DFT results

According to PET-OMat-S (machine-learned potential), NiPt2Co5 (space group R3m, rhombohedral) has a heat of formation of 0.06 eV atom⁻¹. According to r2SCAN+D3(BJ), Ti5RhPd4 (space group P4/mmm) has a heat of formation of -0.59 eV atom⁻¹. According to rev-vdW-DF2, Zr4I8Br3Cl (space group Cm, monoclinic) has a heat of formation of -1.44 eV atom⁻¹. At the r²SCAN level, Al2GaInP2SbAs (space group Cm, monoclinic) shows a heat of formation of -0.39 eV atom⁻¹. At the vdW-DF-cx level, IrCeSb (space group Pnma, orthorhombic) (remark: doubtful: it includes the strain energy of another functional's geometry) shows a heat of formation of -0.85 eV atom⁻¹. According to WC, Ti4C3As (space group P6_3/mmc, hexagonal) (remark: doubtful: it includes the strain energy of another functional's geometry) has a heat of formation of -0.97 eV atom⁻¹. At the r²SCAN level, Sn3Co2Y3 (space group C2/m, monoclinic) shows a heat of formation of -0.48 eV atom⁻¹. At the r2SCAN+SOC level, ordered Sr0.7Ca0.3 (space group C2/m, monoclinic) (remark: doubtful: it includes the strain energy of another functional's geometry) shows a heat of formation of 0.01 eV atom⁻¹. According to SCAN+rVV10, Y2ScAu (space group Imm2) (remark: doubtful: it includes the strain energy of another functional's geometry) has a heat of formation of -0.60 eV atom⁻¹. According to r2SCAN+D3(BJ), HfZr3S8 (space group R-3m) has a heat of formation of -1.87 eV atom⁻¹. At the r²SCAN level, LuSc3Ge4 (space group Cm) shows a heat of formation of -0.90 eV atom⁻¹. At the r²SCAN level, SnPb2STe2 (space group P3m1, trigonal) shows a heat of formation of -0.46 eV atom⁻¹.